Simulation summary

Crystal; Symmetry; System; Method; Remark; Result
CrRh5; P-62m, #189; -; LDA+SOC; -; density of states within about 0.2 eV of the Fermi energy 1.166 states/eV per atom
BaGa2Ge2; I4/mmm, #139; (100)-oriented surface, 13.4 Å film; r2SCAN+D3(BJ)-ATM; doubtful; density of states within about 0.2 eV of the Fermi energy 0.407 states/eV per atom
Gd2AgZn; P4/mmm; -; r²SCAN; -; "density of states within about 0.2 eV of the Fermi energy 0.695 states/eV per atom; ⟨vF⟩ 3.688 10⁵ m/s; spin polarization ratio near the Fermi energy 16.73 %; largest on-site spin moment 6.948 Bohr magnetons"
Zr3AlN; -; (110) film, about 10 Å thick, with In for the outermost Al; HSE; -; density of states within about 0.2 eV of the Fermi energy 0.580 states/eV per atom
CrB-type WB; -; (100)-oriented surface, 6.3 Å film; r2SCAN+rVV10; -; density of states within about 0.2 eV of the Fermi energy 0.402 states/eV per atom
ordered W0.8Mo0.2; I4/m, #87; -; r2SCAN+rVV10; -; density of states within about 0.2 eV of the Fermi energy 0.433 states/eV per atom
Zr3Fe2Cu; -; (110)-oriented slab, about 9 Å thick, with Zn for the outermost Cu; r²SCAN; -; density of states within about 0.2 eV of the Fermi energy 0.740 states/eV per atom
L12 VRh3; -; -; r2SCAN+D3(BJ); -; "density of states within about 0.2 eV of the Fermi energy 0.543 states/eV per atom; ⟨vF⟩ 5.197 10⁵ m/s"
RuB; -; (10-10) film, about 12 Å thick, with Ga for the outermost B; WC; -; density of states within about 0.2 eV of the Fermi energy 0.481 states/eV per atom
Ti2TaW2Mo4; C2/m, #12; -; rVV10; -; density of states within about 0.2 eV of the Fermi energy 0.745 states/eV per atom
Co2Ge3; C2/c, #15; (010)-oriented surface, 9.9 Å film; r²SCAN; -; density of states within about 0.2 eV of the Fermi energy 0.433 states/eV per atom
Nb2CuC; P63/mmc, #194; (11-20)-oriented surface, 7.8 Å film; GGA-PBEsol; -; density of states within about 0.2 eV of the Fermi energy 0.720 states/eV per atom
CaIrGaAl; R3m, #160; -; r2SCAN+SOC; -; "density of states within about 0.2 eV of the Fermi energy 0.356 states/eV per atom; ⟨vF⟩ 5.873 10⁵ m/s"
Sc2NiIn2Sn4; Cmmm, #65; (110)-oriented surface, 12.4 Å film; GGA-PBEsol; -; density of states within about 0.2 eV of the Fermi energy 0.535 states/eV per atom
Mo2Pd3; I4/mmm, #139; (110)-oriented surface, 3.8 Å film; GGA-PBEsol; -; density of states within about 0.2 eV of the Fermi energy 1.179 states/eV per atom
Rh5Pt4; I4/mmm, #139; (001)-oriented surface, 5.8 Å film; HSE; doubtful; density of states within about 0.2 eV of the Fermi energy 0.987 states/eV per atom
Sr3Au2In7; C2/m; (100) surface, 5.0 Å film; r2SCAN+rVV10; -; density of states within about 0.2 eV of the Fermi energy 0.633 states/eV per atom
BaPd2Ga; P63/mmc, #194; (11-20)-oriented surface, 8.8 Å film; r²SCAN; -; density of states within about 0.2 eV of the Fermi energy 0.503 states/eV per atom
HfTi2C; Cmmm; (100) surface, 6.9 Å film; HSE; -; density of states within about 0.2 eV of the Fermi energy 0.736 states/eV per atom
Rh4Ni; Immm, #71; -; GGA-PBEsol; -; "density of states within about 0.2 eV of the Fermi energy 1.507 states/eV per atom; G_VRH 148.7 GPa; Young's modulus (Voigt–Reuss–Hill average) 379.6 GPa; ν (Hill average) 0.276; polycrystalline longitudinal sound velocity 6.314 km s⁻¹; transverse elastic wave velocity in the polycrystal 3.512 km s⁻¹"
Sc6BiSe3; P21/m, #11; (010)-oriented surface, 7.7 Å film; HSE; -; density of states within about 0.2 eV of the Fermi energy 0.658 states/eV per atom
LaNi3Zn2; Cmcm, #63; (110)-oriented surface, 6.1 Å film; GGA-PBEsol; -; density of states within about 0.2 eV of the Fermi energy 0.682 states/eV per atom
TiTaMo2; Cmcm; -; WC; -; density of states within about 0.2 eV of the Fermi energy 1.263 states/eV per atom
NbRh; P4/mmm, #123; (101)-oriented surface, 6.8 Å film; WC; -; density of states within about 0.2 eV of the Fermi energy 1.190 states/eV per atom
Ta9Nb2; C2/m, #12; (100)-oriented surface, 7.7 Å film; HSE12; -; density of states within about 0.2 eV of the Fermi energy 0.763 states/eV per atom
Ca4In2O; I41/amd, #141; (001)-oriented surface, 20.5 Å film; r²SCAN; -; density of states within about 0.2 eV of the Fermi energy 0.568 states/eV per atom
AgIn4; I4/m, #87; (001)-oriented surface, 7.3 Å film; HSE; doubtful: the cell's symmetry or starting geometry may have kept it from a lower structure; density of states within about 0.2 eV of the Fermi energy 0.414 states/eV per atom
YRh2Zn4; P42/mnm, #136; (100)-oriented surface, 3.7 Å film; HSE; -; density of states within about 0.2 eV of the Fermi energy 0.292 states/eV per atom
WRu2Zn; Fm-3m, #225; (110)-oriented surface, 6.4 Å film; BLYP; doubtful; density of states within about 0.2 eV of the Fermi energy 0.917 states/eV per atom
Yb3Co; Pnma, #62; (100)-oriented surface, 10.7 Å film; r2SCAN+rVV10; -; density of states within about 0.2 eV of the Fermi energy 7.624 states/eV per atom
TaIr2Ga; -; (100)-oriented slab, about 8 Å thick ({110} on the underlying tetragonal axes), with Si for the outermost Ga; r²SCAN; doubtful; density of states within about 0.2 eV of the Fermi energy 0.590 states/eV per atom
MoSi3C4; Cm, #8; (010)-oriented surface, 7.7 Å film; HSE; -; density of states within about 0.2 eV of the Fermi energy 0.179 states/eV per atom